First-principles data

| compound | case | method | remark | result |
|---|---|---|---|---|
| interstitial O near the interface of amorphous HfO2 on amorphous InGa3Zn2O8 | 1.1 Å into the amorphous InGa3Zn2O8 from interface 1, bonded to 1 Hf + 1 O at charge +2, bonded to 1 Ga + 1 Hf + 1 In at charge -2 | HSE06 | one site in one model; includes a wider rearrangement of the stack; not converged with the cell's size; this method missed its lab check | defect level (0/-2) above EV of a-InGa₃Zn₂O₈ 1.73 eV; trap level (0/-2) below EC of a-InGa₃Zn₂O₈ 1.13 eV; defect level (0/-2) above EV of a-HfO₂ 1.20 eV; trap level (0/-2) below EC of a-HfO₂ 4.35 eV |
| interstitial Cl near the interface of amorphous Al2O3 on amorphous InGa3Zn2O8 | 1.3 Å into the amorphous InGa3Zn2O8 from interface 2, bonded to 1 Ga + 1 In + 1 Zn at charge +1, bonded to 1 Ga + 1 Zn at charge -1 | r2SCAN | one site in one model; the glass itself may hold the carrier; includes a wider rearrangement of the stack; involves a charge at which the stack's own anions bond to each other; the defect moves or rebonds away from this site; not converged with the cell's size; the same calculation in HSE06 missed its lab check | defect level (+1/-1) above EV of a-InGa₃Zn₂O₈ 0.69 eV |